According to AMSET without the carriers' screening of phonons (r2SCAN's bands fitted to HSE06's, with spin-orbit coupling), InSbSe$_{3}$ [P2$_{1}$/m] has a mobility of electrons at 600 K by AMSET of 54 cm²/(V s), a peak power factor with electrons at 600 K by AMSET of 6.3 μW/(cm K²), a Seebeck coefficient with 10¹⁹ electrons per cm³ at 600 K by AMSET of -251 μV/K, a peak figure of merit with electrons at 600 K for an assumed lattice of 0.31, a mobility of electrons at 600 K by AMSET along the second-best axis of 40 cm²/(V s) and a rate at which polar phonons scatter electrons in the pure crystal at 600 K of 125.4 per ps.
According to r2SCAN+rVV10, from the optical spectrum, Bi4Sb3Te [P-3m1] (wavelength: 633, thickness: 10) has a plasma energy of the free electrons of 1.34 eV.
According to DD-RSH-CAM with spin-orbit coupling, MgGeTeO6 [P-31c] has a calculated excess of the least direct gap over the band gap by DD-RSH-CAM of 0.07 eV.
According to r2SCAN0, of the electrons alone, at long wavelengths, PdLi$_{2}$F$_{6}$ [P4$_{2}$/mnm] has a birefringence of 0.053 and a refractive index of 1.595.
According to r2SCAN+U, FeCuO$_{3}$ [R-3] has a largest atomic moment of 3.82 μB, a magnetisation of 0.72 T and a lead of parallel spins over the best other order of -259 meV per magnetic atom.
At the r²SCAN level, ZnMg$_{2}$Se$_{2}$S [Cmc2$_{1}$] shows a shear modulus of 21 GPa and a Young's modulus of 57 GPa.
At the r²SCAN level, BaAs$_{2}$O$_{6}$ [P-31m] shows a formation energy of -1.91 eV/atom.
According to r2SCAN+rVV10, Na5Sn2 [R-3m] has a net magnetic moment of 0.00 μB/atom.